Calculated properties

Q: What does DFT (r2SCAN) give for Sc5Cu (C2/m)?
A: The closest Sc–Cu contact distance is 2.73 Å and the Sc–Sc nearest-neighbor distance is 3.05 Å.

Q: What does DFT (r2SCAN) give for HfTaCAs (P63mc)?
A: The closest Ta–C contact distance is 2.25 Å, the closest Hf–C contact distance is 2.29 Å and the closest Ta–As contact distance is 2.63 Å.

Q: What does DFT (r2SCAN) give for Ag2Au5 (C2/c)?
A: The closest Ag–Au contact distance is 2.89 Å and the Au–Au nearest-neighbor distance is 2.89 Å.

Q: What does r2SCAN+rVV10 give for Rb2CuVSe4 (Fddd)?
A: The closest V–Se contact distance is 2.30 Å, the closest Cu–Se contact distance is 2.40 Å and the closest Rb–Se contact distance is 3.44 Å.

Q: What does DFT (r2SCAN) give for FePt8Ga2 (C2/m)?
A: The closest Pt–Ga contact distance is 2.52 Å and the closest Fe–Pt contact distance is 2.62 Å.

Q: What does DFT (r2SCAN) give for Ti6VS12 (C2/m)?
A: The closest Ti–S contact distance is 2.37 Å and the closest V–S contact distance is 2.46 Å.

Q: What does DFT (r2SCAN) give for LaZn2 (P6/mmm)?
A: The Zn–Zn nearest-neighbor distance is 2.65 Å and the closest La–Zn contact distance is 3.25 Å.

Task: estimate the r2SCAN+rVV10 result for Na2CuSnBr6 (R3).
Answer: closest Cu–Br contact distance 2.59 Å, closest Sn–Br contact distance 2.80 Å and closest Na–Br contact distance 2.90 Å

Q: What does DFT (r2SCAN) give for Ta6NbMo2 (C2/m)?
A: The closest Ta–Mo contact distance is 2.75 Å and the closest Nb–Mo contact distance is 2.83 Å.

Task: estimate the DFT (r2SCAN) result for CsRbRhF6 (P3m1).
Answer: closest Rh–F contact distance 1.92 Å, closest Cs–F contact distance 3.05 Å and closest Rb–F contact distance 3.06 Å

Q: What does DFT (r2SCAN) give for Sc2CrAl3 (R-3m)?
A: The closest Cr–Al contact distance is 2.64 Å and the closest Sc–Al contact distance is 3.08 Å.

Q: What does DFT (r2SCAN) give for Gd3ReO7 (Cmcm)?
A: The closest Re–O contact distance is 1.95 Å and the closest Gd–O contact distance is 2.24 Å.

Task: estimate the DFT (r2SCAN) result for Sc2ZrFe9 (R-3m).
Answer: Fe–Fe nearest-neighbor distance 2.44 Å, closest Zr–Fe contact distance 2.86 Å and closest Sc–Fe contact distance 2.87 Å

Q: What does DFT (r2SCAN) give for ScHf4Zr4 (I4/mmm)?
A: The Hf–Hf nearest-neighbor distance is 3.10 Å, the Zr–Zr nearest-neighbor distance is 3.14 Å and the closest Sc–Zr contact distance is 3.21 Å.

Task: estimate the DFT (r2SCAN) result for Ta2Nb5Al (I4/mmm).
Answer: closest Ta–Nb contact distance 2.84 Å, closest Nb–Al contact distance 2.86 Å and Nb–Nb nearest-neighbor distance 2.86 Å

Q: What does DFT (r2SCAN) give for AuSc4TeSe2 (P2/m)?
A: The closest Sc–Se contact distance is 2.70 Å, the closest Au–Sc contact distance is 2.78 Å and the closest Sc–Te contact distance is 2.89 Å.

Task: estimate the r2SCAN+rVV10 result for Ba3ScP3 (Pnma).
Answer: closest Sc–P contact distance 2.56 Å and closest Ba–P contact distance 3.18 Å

Task: estimate the r2SCAN+rVV10 result for Nd3S2Cl5 (P21/c).
Answer: closest Nd–S contact distance 2.75 Å and closest Nd–Cl contact distance 2.80 Å

Task: estimate the DFT (r2SCAN) result for RhZn (C2/m).
Answer: closest Rh–Zn contact distance 2.58 Å

Task: estimate the r2SCAN+rVV10 result for C8H18N3S3V (P21).
Answer: closest H–C contact distance 1.09 Å, N–N nearest-neighbor distance 1.31 Å, closest N–C contact distance 1.46 Å, closest N–V contact distance 1.67 Å and closest C–S contact distance 1.82 Å

Task: estimate the DFT (r2SCAN) result for MnRh6Al5 (Cmmm).
Answer: closest Rh–Al contact distance 2.56 Å and closest Mn–Rh contact distance 2.61 Å

Task: estimate the DFT (r2SCAN) result for ScZrPdAu (Pmm2).
Answer: closest Sc–Pd contact distance 2.77 Å, closest Sc–Au contact distance 2.85 Å, closest Zr–Pd contact distance 2.87 Å and closest Zr–Au contact distance 2.94 Å

Q: What does DFT (r2SCAN) give for CaCu2Al2 (I4/mmm)?
A: The Cu–Cu nearest-neighbor distance is 2.47 Å, the closest Cu–Al contact distance is 2.49 Å and the closest Ca–Cu contact distance is 3.14 Å.

Q: What does r2SCAN+rVV10 give for Pb2(C2O4)Br2 (C2/m)?
A: The closest C–O contact distance is 1.26 Å, the closest Pb–O contact distance is 2.51 Å and the closest Pb–Br contact distance is 3.11 Å.

Task: estimate the r2SCAN+rVV10 result for Tl3Tb2BiSe6 (C2/m).
Answer: closest Tb–Se contact distance 2.88 Å, closest Bi–Se contact distance 2.94 Å and closest Tl–Se contact distance 3.24 Å

Task: estimate the DFT (r2SCAN) result for Ti2Rh2Zn3 (C2/m).
Answer: Zn–Zn nearest-neighbor distance 2.46 Å and closest Ti–Rh contact distance 2.53 Å

Q: What does r2SCAN+rVV10 give for Rb2YbMgBi2 (P-4m2)?
A: The closest Mg–Bi contact distance is 3.10 Å, the closest Yb–Bi contact distance is 3.10 Å and the closest Rb–Bi contact distance is 3.84 Å.

Task: estimate the r2SCAN+rVV10 result for Tl3BiPu2Se6 (C2/m).
Answer: closest Pu–Se contact distance 2.92 Å, closest Bi–Se contact distance 2.95 Å and closest Tl–Se contact distance 3.26 Å

Q: What does DFT (r2SCAN) give for K3Pr2HoO6 (C2/m)?
A: The closest Ho–O contact distance is 2.31 Å, the closest Pr–O contact distance is 2.43 Å and the closest K–O contact distance is 2.77 Å.

Task: estimate the r2SCAN+rVV10 result for Cs2NaLuI6 (Fm-3m).
Answer: closest Lu–I contact distance 2.94 Å, closest Na–I contact distance 3.06 Å and closest Cs–I contact distance 4.25 Å

Task: estimate the DFT (r2SCAN) result for NaZr2V3O12 (R-3c).
Answer: closest V–O contact distance 1.70 Å, closest Zr–O contact distance 2.07 Å and closest Na–O contact distance 2.52 Å

Task: estimate the DFT (r2SCAN) result for AuSn5P4 (I4/mmm).
Answer: closest Sn–P contact distance 2.73 Å and closest Au–Sn contact distance 2.79 Å